Calculated properties

Q: What does r²SCAN+rVV10 give for the band of the Mo-O stretch of O bonded to Ga and Mo (mixed with the Ga-O stretch of O bonded to Ga and Mo; bend of OH bonded to two Zn; one mode per cell) at the reacting site before the step O-MoO2Cl* + H2O → O-MoO2(OH)* + HCl (earlier: MoO2Cl2 binds at O-H and loses Cl as HCl) on a-InGaZnO4 (6.9 OH/nm²) (slab model with a cell area of 1.2 nm²) (remark: not checked against measurements; one small patch, and a learned potential made the glass)?
A: The IR intensity per cell from the dynamic dipole normal to the surface is 9.0 km/mol.

Q: What does RPBE//rev-vdW-DF2 give for the reaction Rh(acac)(cod)* → Rh(cyclo[CH2CH2CHCHCH2CHCHCH])(acac)* + H* on Rh(211) precovered with 7.9 NH per nm² (1.78 nm² cell, acac: acetylacetonate, cod: 1,5-cyclooctadiene) (remark: the surface itself rearranges; the reactant is unbound in this method, so this means little)?
A: The energy barrier for the surface reaction from the adsorbed initial state is 1.69 eV.

Task: estimate the harmonic transition-state theory on optB88-vdW//rev-vdW-DF2 result for the reaction H2O* → OH* + H* on Mo(110) precovered with 2.3 acac per nm² (1.75 nm² cell, acac: acetylacetonate) (remark: the same calculation in rev-vdW-DF2 missed its lab check on clean surfaces' barriers; the layer rearranges into a lower form than its reference; the layer has a lower arrangement that the search missed; the barrier may be too high, as the path starts above the reactants' lowest state).
Answer: log10(k_rev/s⁻¹) at 300 °C, per site at unit coverages -2.0

Task: estimate the HSE06 ΔSCF on r²SCAN geometries result for strontium on the zirconium site next to an oxygen vacancy in monoclinic zirconium dioxide (P21/c) (charge 0, on the O site with 3 Zr at 2.05 to 2.16 Å, atom: Zr with 6 O at 2.04 to 2.16 Å, 2.3 Å from the defect) (remark: such values missed their lab check, which had only other elements).
Answer: Zr 3d core-level binding energy shift from the defect-free crystal 0.25 eV

Q: What does RPBE//rev-vdW-DF2 give for AlH3(N(CH3)3) adsorbed on Ru(0001) precovered with 5.9 Cl per nm² (periodic surface cell of 1.02 square nanometres) (remark: the same calculation in rev-vdW-DF2 missed its lab check on clean surfaces)?
A: The adsorption energy (negative values indicate binding) is -2.13 eV.

Task: estimate the r²SCAN+rVV10 result for a polar Pca2_1 Hf0.5Zr0.5O2(001) slab between the Ta faces of two TaN(111) electrodes shorted together (8 cation planes thick, ordered alloy, rock-salt TaN strained to fit the film, abrupt single-domain model, polarization counted from cubic fluorite, with 1 O removed for each outermost cation at its top interface, polarized away from the top interface, at the interface that the polarization points toward) (remark: not checked against measurements).
Answer: number of contacts per unit area between film Hf and electrode Ta atoms 15.1 per nm², shortest contact distance between film Hf and electrode Ta atoms 2.93 Å and avg. contact length, film Hf to electrode Ta 3.37 Å

Q: What does hybrid DFT (HSE06) give for wurtzite Zn0.67Mg0.33O with 8.33% of the anions replaced by S (no applied stress, one SQS realization with cell contents Zn32Mg16O44S4, uniformly poled (one domain)) (remark: not checked against measurements)?
A: The elastic stiffness coefficient c11 (Voigt notation) is 196 GPa, the elastic stiffness coefficient c12 (Voigt notation) is 105 GPa, the elastic stiffness coefficient c13 (Voigt notation) is 92 GPa, the elastic stiffness coefficient c33 (Voigt notation) is 192 GPa and the elastic stiffness coefficient c44 (Voigt notation) is 45 GPa.

Task: estimate the r²SCAN+rVV10 result for the Al_4 cluster supported on bare rutile TiO2(110) (energetically preferred 3D or upright adsorption geometry) (remark: the lowest form lies wholly beneath the top layer; depends on the slab's thickness).
Answer: r_min(Al-Al) within the cluster 2.53 Å, shortest adsorbate–O(surface) distance 1.80 Å, total Bader charge of the cluster 4.77 e, Hirshfeld net spin population N↑ − N↓ of the cluster 0.5 Bohr magnetons and binding energy of the cluster to the surface, relative to the free cluster in the same frozen geometry (positive if bound) 9.80 eV

Task: estimate the HSE06+D3(BJ) result for a Se vacancy with added F near the interface of amorphous Al2O3 on monolayer WSe2 (1.6 Å into the monolayer WSe2 from interface 1) (remark: one site in one model).
Answer: net spin magnetic moment in charge state +1 0.00 Bohr magnetons, d_min of the F atom (bond to W, q = +1) 2.227 Å and intrinsic atomic orbital charge, F atom, q = +1 -0.49 e

Task: estimate the DFT (r2SCAN) result for decohesion between adjacent (011) planes in titanium disilicide (Cmcm) (C49 structure, lattice parameters ordered a < c < b, corrugated separation plane with 0.40 Å interdigitation, Si on top on both faces) (remark: this cut was chosen for its relaxed work, and a flat one may break fewer bonds).
Answer: traction at a rigid opening displacement of 1.4 Å 8.66 GPa, traction at a rigid opening displacement of 1.9 Å 3.44 GPa, traction at a rigid opening displacement of 2.6 Å 1.60 GPa and traction at a rigid opening displacement of 3.6 Å 0.64 GPa

Q: What does DFT (r2SCAN) give for a Zn atom (bonded to 4 O; 2.83 Å from the defect) at interstitial H (charge -1; as a hydroxyl; nearest metals Zn at 2.2 Å, Zn at 2.4 Å, Ga at 2.4 Å, Zn at 2.7 Å and Zn at 2.8 Å) in amorphous multicomponent oxide with In, Ga and Zn cations in a mole ratio of 1:3:6 (remark: such values missed their lab check; a learned potential made the glass; metals trap two of the electrons, and in HSE06 such forms are almost never as stable as charge +1; includes a lasting rearrangement of the glass)?
A: The C_Q (e²qQ/h) of ⁶⁷Zn is 33.9 MHz and the asymmetry ηQ of the quadrupole coupling tensor is 0.45.

Task: estimate the r²SCAN on HSE06 geometries result for gallium on the hafnium site next to an oxygen vacancy in ordered Hf0.5Zr0.5O2 (Pc) (polar orthorhombic phase, Hf and Zr in alternate (001) planes, charge -2, spin 1/2, on the O site with 2 Hf and 1 Zr at a mean 2.11 Å, about C1 symmetry, nucleus: Hf with 6 O at 2.03 to 2.33 Å, 3.3 Å from the atom with the most spin) (remark: hardly checked against measurements for such a metal; the isotropic part lacks core polarization).
Answer: isotropic component of the ¹⁷⁷Hf hyperfine tensor -1.27 MHz and dipolar ¹⁷⁷Hf hyperfine coupling constant T (A∥ = a_iso + 2T) 2.61 MHz